formula, case, theory, remark, WF shift vs. uncoated substrate (flat-band vacuum-level step) [eV]
unfunctionalized GaN(10-10), "ordered monolayer of the phosphonic acid C7H9O3P (R-PO(OH)2 → RPO3H* + H*, R = benzyl, H* on a surface anion), 3.04 molecules per square nanometre, with 1 in the computational cell", rev-vdW-DF2, "this kind of calculation missed its lab check; such changes were mostly too negative; protons moved, so the layer isn't quite the equation's product", 0.66